Calculated properties

TiN (100), bare, reaction RuCp2 → C10H9Ru* + H* (by C-H scission, on the surface's metal atoms; RuCp2 = bis(cyclopentadienyl)ruthenium) at a full inhibitor layer of butanethiol (bound by BuSH → C4H9S* + ½ H2; 5.6 per nm²), less one molecule per cell,, cell footprint 1.78 nm², gas pressure set to 10 Pa by transition-state theory on r2SCAN+rVV10 (remark: not checked against measurements; from a constrained structure, not a true saddle; the reference layer relaxed to a lower form; with estimated vibrations) → Arrhenius activation energy Ea with the adsorbed state as initial state, T = 250 °C 3.96 eV, log10 of the forward prefactor in s⁻¹ at 250 °C, with the adsorbed state as the initial state 12.8, log10(k/s⁻¹) from the adsorbed state at 250 °C -25.4, log10 γ (γ = reaction probability per collision) at 250 °C -37.7
germanium (100) surface, 2×1 dimer reconstruction, with one hydrogen atom on each dimer atom, reaction PH3 → PH2* + H*, cell footprint 1.28 nm², gas pressure set to 10 Pa by transition-state theory on ωB97M-V//r2SCAN+rVV10 (remark: r2SCAN+rVV10 missed its lab check on sticking probabilities) → Arrhenius activation energy Ea with the adsorbed state as initial state, T = 250 °C 1.66 eV, log10(k/s⁻¹) from the adsorbed state at 250 °C -4.4, log10 of the reverse rate constant in s⁻¹ at 250 °C -2.3, log10 of forward reaction events per site per second at 250 °C, disregarding the reverse reaction -12.2
pristine Ru(0001), reaction MoCl5 → MoCl4* + Cl* at a full inhibitor layer of butanethiol (bound by BuSH → C4H9S* + ½ H2; 5.7 per nm²), cell footprint 1.57 nm², gas pressure set to 10 Pa by transition-state theory on rev-vdW-DF2//r2SCAN+rVV10 (remark: not checked against measurements; each molecule is taken to wait as the bound ion; from a constrained structure, not a true saddle; its electronic state is in doubt; the adsorbed precursor is ionized, so this holds only at about one per cell; the inhibitors move aside, over an unknown barrier; the top may be a constrained point on the way into the layer; with estimated vibrations) → Arrhenius activation energy Ea with the adsorbed state as initial state, T = 400 °C 2.73 eV, log10(k/s⁻¹) from the adsorbed state at 400 °C -8.0
pristine W(110), reaction Hf(NMe2)4 → C8H23HfN4* + H* (by C-H scission; Hf(NMe2)4 = tetrakis(dimethylamido)hafnium) at a full inhibitor layer of 1,2,4-triazole (bound by triazole → C2H3N3*; 2.7 per nm²), less one molecule per cell,, cell footprint 1.48 nm², gas pressure set to 10 Pa by transition-state theory on r2SCAN+rVV10 (remark: not checked against measurements; with estimated vibrations) → Arrhenius activation energy Ea with the adsorbed state as initial state, T = 250 °C 0.78 eV, log10 of the forward prefactor in s⁻¹ at 250 °C, with the adsorbed state as the initial state 13.1, log10(k/s⁻¹) from the adsorbed state at 250 °C 5.6, log10 of the reverse rate constant in s⁻¹ at 250 °C -1.7, log10 γ (γ = reaction probability per collision) at 250 °C 0.0
non-crystalline Al2O3 with 7.2 surface OH groups per square nanometer, reaction [C5H7O2]* + Ru(tmm)(CO)3 → [C5H7O2]Ru(tmm)(CO)2* + CO (Ru(tmm)(CO)3 = tricarbonyl(trimethylenemethane)ruthenium) at a full inhibitor layer of acetylacetone (enol) (bound by Hacac + OH* → C5H7O2* + H2O; 3.6 per nm²), cell footprint 1.11 nm², gas pressure set to 10 Pa by transition-state theory on r2SCAN+rVV10 (remark: not checked against measurements; an unconfirmed saddle; one patch of a glass that a learned potential made; the slab has a lower form; with estimated vibrations) → Arrhenius activation energy Ea with the adsorbed state as initial state, T = 250 °C 1.78 eV, log10 of the forward prefactor in s⁻¹ at 250 °C, with the adsorbed state as the initial state 12.0, log10(k/s⁻¹) from the adsorbed state at 250 °C -5.2, log10 of the reverse rate constant in s⁻¹ at 250 °C 9.5, log10 γ (γ = reaction probability per collision) at 250 °C -18.3
non-crystalline HfO2 with 6.7 surface OH groups per square nanometer, reaction O-H* + HfCp(NMe2)3 → O-Hf(C5H5)(NMe2)2* + HNMe2 (HfCp(NMe2)3 = (cyclopentadienyl)tris(dimethylamido)hafnium) at a full inhibitor layer of butyl(dimethylamino)dimethylsilane (bound by SiMe2(nBu)(NMe2) + H* → SiC6H15* + C2H7N; 2.5 per nm²), less one molecule per cell,, cell footprint 1.19 nm², gas pressure set to 10 Pa by transition-state theory on optB88-vdW//r2SCAN+rVV10 (remark: not checked against measurements; one patch of a glass that a learned potential made; with estimated vibrations) → Arrhenius activation energy Ea with the adsorbed state as initial state, T = 250 °C 1.03 eV, log10(k/s⁻¹) from the adsorbed state at 250 °C -0.5, log10 of the reverse rate constant in s⁻¹ at 250 °C 8.4, log10 γ (γ = reaction probability per collision) at 250 °C -8.8
amorphous Si3N4 with 4.3 NH2 and 4.3 NH per nm², reaction N-H* + SiMe2(C2H4CF3)(NMe2) → N-SiMe2(C2H4CF3)* + HNMe2 (SiMe2(C2H4CF3)(NMe2) = (dimethylamino)dimethyl(3,3,3-trifluoropropyl)silane), 1.16 nm² cell, gas at 10 Pa by transition-state theory on HSE06-D3(BJ)//r2SCAN+rVV10 (remark: r2SCAN+rVV10 missed its lab check on sticking probabilities; its edge-sharing tetrahedra may be unusually reactive; one patch of a glass that a learned potential made; the slab has a lower form) → Arrhenius activation energy Ea with the adsorbed state as initial state, T = 250 °C 1.37 eV, log10(k/s⁻¹) from the adsorbed state at 250 °C -2.2, log10 of the reverse rate constant in s⁻¹ at 250 °C -4.6, log10 γ (γ = reaction probability per collision) at 250 °C -13.3
amorphous SiO2 with 4.1 OH per nm², reaction O-H* + Ru(EtCp)2 → O-Ru(EtCp)* + EtCpH (Ru(EtCp)2 = bis(ethylcyclopentadienyl)ruthenium) at a full inhibitor layer of CF3COOH (bound by CF3COOH + OH* → C2O2F3* + H2O; 3.4 per nm²), less one molecule per cell,, 1.45 nm² cell, gas at 10 Pa by transition-state theory on HSE06-D3(BJ)//r2SCAN+rVV10 (remark: not checked against measurements; an unconfirmed saddle; one patch of a glass that a learned potential made; the slab has a lower form; with estimated vibrations) → Arrhenius activation energy Ea with the adsorbed state as initial state, T = 250 °C 2.90 eV, log10(k/s⁻¹) from the adsorbed state at 250 °C -16.8, log10 of the reverse rate constant in s⁻¹ at 250 °C 7.1, log10 γ (γ = reaction probability per collision) at 250 °C -28.5
pristine Cu(111), reaction HfCp(NMe2)3 → C11H22HfN3* + H* (by C-H scission; HfCp(NMe2)3 = (cyclopentadienyl)tris(dimethylamido)hafnium) at a full inhibitor layer of butyl(dimethylamino)dimethylsilane (bound by SiMe2(nBu)(NMe2) → SiC8H20N* + ½ H2; 1.3 per nm²), less one molecule per cell,, cell footprint 1.48 nm², gas pressure set to 10 Pa by transition-state theory on rev-vdW-DF2//r2SCAN+rVV10 (remark: not checked against measurements; with estimated vibrations) → Arrhenius activation energy Ea with the adsorbed state as initial state, T = 250 °C 0.55 eV, log10(k/s⁻¹) from the adsorbed state at 250 °C 7.4, log10 of the reverse rate constant in s⁻¹ at 250 °C 11.4, log10 γ (γ = reaction probability per collision) at 250 °C -2.5
non-crystalline Ta2O5 with 4.7 surface OH groups per square nanometer, reaction [C2H3O2]H* + HfCl4 → [C2H3O2]HfCl3* + HCl at a full inhibitor layer of acetic acid (bound by AcOH + OH* → C2H3O2* + H2O; 3.9 per nm²), cell footprint 1.27 nm², gas pressure set to 10 Pa by transition-state theory on r2SCAN+rVV10 (remark: not checked against measurements; an unconfirmed saddle; one patch of a glass that a learned potential made; the slab has a lower form; with estimated vibrations) → Arrhenius activation energy Ea with the adsorbed state as initial state, T = 250 °C 1.35 eV, log10 of the forward prefactor in s⁻¹ at 250 °C, with the adsorbed state as the initial state 13.1, log10(k/s⁻¹) from the adsorbed state at 250 °C 0.1, log10 of the reverse rate constant in s⁻¹ at 250 °C 9.3, log10 γ (γ = reaction probability per collision) at 250 °C -0.2
hydroxylated (-111) surface of monoclinic ZrO2, with 4.5 bridging OH groups per nm², reaction O-H* + MoO2Cl2 → O-MoO2Cl* + HCl at a full inhibitor layer of bis(dimethylamino)dimethylsilane (bound by SiMe2(NMe2)2 + H* → SiC4H12N* + C2H7N; 2.3 per nm²), less one molecule per cell,, cell footprint 1.33 nm², gas pressure set to 10 Pa by transition-state theory on optB88-vdW//r2SCAN+rVV10 (remark: not checked against measurements; from a constrained structure, not a true saddle; the true top may be higher; with estimated vibrations) → Arrhenius activation energy Ea with the adsorbed state as initial state, T = 400 °C 0.65 eV, log10(k/s⁻¹) from the adsorbed state at 400 °C 8.4, log10 of the reverse rate constant in s⁻¹ at 400 °C 8.6, log10 γ (γ = reaction probability per collision) at 400 °C 0.0
wurtzite CoO(0001) with 5.7 bridging OH per nm² (a model of native cobalt oxide), reaction O-H* + Hf(NMe2)4 → O-Hf(NMe2)3* + HNMe2 (Hf(NMe2)4 = tetrakis(dimethylamido)hafnium) at a full inhibitor layer of acetic acid (bound by AcOH + OH* → C2H3O2* + H2O; 5.7 per nm²), less one molecule per cell,, cell footprint 1.40 nm², gas pressure set to 10 Pa by transition-state theory on optB88-vdW//r2SCAN+rVV10 (remark: not checked against measurements; this method nearly closes the oxide's gap; with estimated vibrations) → Arrhenius activation energy Ea with the adsorbed state as initial state, T = 250 °C 1.29 eV, log10(k/s⁻¹) from the adsorbed state at 250 °C -4.4, log10 of the reverse rate constant in s⁻¹ at 250 °C 4.7, log10 γ (γ = reaction probability per collision) at 250 °C -14.4